First-principles data

## the gas-phase dissociation RhCp(CO)(PF3) → RhCp(CO) + PF3
B2GP-PLYP-D3(BJ)//ωB97X-D3(BJ) results
remark: not checked against measurements; a ground state's spin is unsure
bond dissociation energy at 0 K: 2.64 eV

## alpha-quartz SiO2 (P3221), interstitial Au, net spin 0 μB at charge +1 and 1 μB at charge 0
DD-r2SCAN results
remark: one charge is never the lowest (negative U)
transition level above valence band (+1/0): 6.96 eV
transition level below conduction band (+1/0): 3.62 eV